Task: estimate the PBEsol ΔSCF on r2SCAN+rVV10 geometries result for a C atom (bonded to 3 H and C) of intact adsorbed MeCHO on dehydrated a-SiO2 (strained, exposed Si sites, 1.4 free OH nm⁻²) (adsorbed at a surface density of 0.69 × 10¹⁴ per cm²) (remark: not checked against measurements; one small patch, and a learned potential made the glass; the surface is metastable, as it has a lower form; at best metastable, as a reacted form is lower; less sure, as electrons probably drifted into a level that the hole pulls down).
Answer: core-level C 1s binding-energy shift (relative to C bonded to 3 H and C in gaseous MeCHO) 0.45 eV

Task: estimate the r2SCAN+rVV10 result for H2 adsorbed on chlorinated rutile TiO2(110), with 2.6 terminal Cl and 2.6 bridging Cl per nm² (coverage 0.87 per nm², intact) (remark: not checked against measurements; depends on the slab's thickness).
Answer: ΔE_ads (negative means binding) -0.21 eV

Task: estimate the B2GP-PLYP-D3(BJ)//ωB97X-D3(BJ) result for the gas-phase dissociative ionization e⁻ + GeCl3(OSiMe3) → GeCl2(OSiMe3) + Cl⁺ + 2 e⁻ (remark: not checked against measurements).
Answer: thermochemical onset at 0 K 16.77 eV

Q: What does r2SCAN-D4//ωB97X-D3(BJ) give for the gas-phase dissociation ScHEt2 → ScHEt + C2H5 (remark: not checked against measurements)?
A: The bond dissociation energy (BDE) at 0 K is 2.69 eV.

Task: estimate the HSE06 on r2SCAN geometries result for a Ga atom (bonded to 5 O; 3.21 Å from the defect) at interstitial H (charge -1; as a hydroxyl; nearest metals Ga at 2.4 Å, Ga at 2.5 Å, Ga at 2.5 Å, Ga at 2.6 Å and Ga at 2.9 Å) in Ga2O3 (amorphous) (remark: such values missed their lab check; a learned potential made the glass; metals trap two of the electrons, and in HSE06 such forms are almost never as stable as charge +1).
Answer: NQCC C_Q for Ga-71 -7.9 MHz

Q: What does r²SCAN give for an O atom (bonded to 4 In at 2.06 to 2.44 Å) in amorphous InGaZnO_x (In/Ga/Zn molar ratio 5/1/6) (pristine structure from quench run 2) (remark: such values missed their lab check; a learned potential made the glass)?
A: The C_Q (e²qQ/h) of ¹⁷O is -1.30 MHz and the ηQ is 0.66.

Q: What does r2SCAN+rVV10 give for the etch step *OH + *OH → *O + H2O(g) (H2O forming from OH and a neighbouring OH; once the site has reacted with 2 HF) on bare (001) face of tetragonal-phase SrTiO3, terminated by a TiO2 plane (lateral cell area of 1.21 nm²) (remark: not checked against measurements)?
A: The desorption energy of the gaseous reaction product is 0.54 eV.

Q: What does TASK give for V_O–H complex near the a-HfO2/a-InGaZn4O7 interface (within non-crystalline HfO2, 1.8 Å from interface no. 1) (remark: one site in one model; shallow levels aren't counted; the passivant doesn't stay bonded at the defect)?
A: The stable charge q between the valence and conduction band edges of a-InGaZn4O7 is 3 e.